DFT results

Compound & Space group & Case & Functional & Remark & Result & measured \\
\hline
In6ZnGeN8 & P-42m & - & PET-OMAD-S (machine-learned potential) & - & volume 14.5 Å³ per atom & - \\
Cs2CaH2F2 & I4/mmm & at 4 GPa & BEEF-vdW & without LO-TO splitting & highest zone-center phonon 1045 cm⁻¹ & - \\
B$_2$NP & P$\bar{4}$m2 & at a pressure of 2 GPa & HSE & - & lowest optical phonon at the zone centre (negative if imaginary) 433.4 cm⁻¹ & - \\
AgCu2SbTe4 & I-42m & -0.75% biaxial strain in the (110) plane & HSE & doubtful & computed smallest direct gap 0.355 eV & - \\
Cd$_2$Zn$_5$Se$_7$ & R3m & - & PET-MAD-S 1.6 (machine-learned potential) & without LO-TO splitting & highest zone-center phonon 241 cm⁻¹ & - \\
Mg$_2$GaBiO$_6$ & R3 & biaxially strained by -3% in the (10$\bar{1}$0) plane & r²SCAN & - & static dielectric constant 12.3 & - \\
Be$_2$Zn$_4$S$_5$Se & P3m1 & - & MACE-MPA-0 (machine-learned potential) & - & formation energy -0.82 eV per atom & - \\
Zn2SnS4 & I-42m & - & r²SCAN & - & formation energy -0.75 eV per atom & - \\
HfTiCu & I4mm & - & PET-OMat-S (machine-learned potential) & - & shear modulus (Hill average) 52.07 GPa; Young's modulus (Hill average) 135.8 GPa; elastic constant C11 184.9 GPa; elastic constant C12 64.01 GPa; elastic constant C13 96.00 GPa; elastic constant C33 156.9 GPa & - \\
Ti$_2$Cr$_2$C$_3$ & C2/m & - & OFR2 & - & density of states within about 0.2 eV of the Fermi level 0.672 states/eV per atom & - \\
NiBiTe & P3m1 & - & r2SCAN+rVV10 & - & computed band gap 0.00 eV & - \\
VCrW & I4mm & - & GGA-PBEsol & without LO-TO splitting & highest zone-center phonon 340 cm⁻¹ & - \\
LaY2In & P4/mmm & - & r2SCAN+D3(BJ)-ATM & - & computed band gap 0.00 eV & - \\
Sn3Si7 & I-4m2 & -3% uniaxial strain along [110] & GGA-PBEsol & without LO-TO splitting & highest zone-center phonon 469 cm⁻¹ & - \\
LiMgTlO$_3$ & Imm2 & - & r²SCAN & - & electron effective mass 0.27 electron masses & - \\
Sr$_2$ZnAsBi & P2$_1$/m & - & BLYP & - & computed smallest direct gap 0.177 eV & - \\
ZrCu2Ga & Fm-3m & -0.75% uniaxial strain along [111] & HISS+SOC & - & density of states within about 0.2 eV of the Fermi level 0.222 states/eV per atom; mean Fermi velocity 9.874 10⁵ m/s; energy relative to the unstrained cell 0.461 meV/atom; uniaxial stress, positive in tension -1.380 GPa & - \\
FeAsS & P2$_1$/c & at a pressure of 3 GPa & HSE & - & computed band gap 1.46 eV & FeAsS (P21/c) at ambient pressure: band gap = 0.78 eV \\
BaZrSe3 & Cmmm & - & r2SCAN+D3(BJ) & - & volume 28.5 Å³ per atom & - \\
Mg$_2$Cd$_3$S$_5$ & R3m & - & rev-vdW-DF2 & - & volume 24.4 Å³ per atom & - \\
LaIrZn & P-6m2 & - & HSE & - & density of states within about 0.2 eV of the Fermi level 0.428 states/eV per atom & - \\
BaCaCdAs$_2$ & Cmc2$_1$ & - & GGA-PBEsol & - & computed band gap 0.70 eV & - \\
WPt3 & P4/mmm & - & r²SCAN & - & phonon-limited resistivity at 300 K 9.6 μΩ cm & - \\
In2GaAl3P6 & P-4m2 & - & PET-OMAD-S+D3(BJ) (machine-learned potential) & - & formation energy -0.36 eV per atom & - \\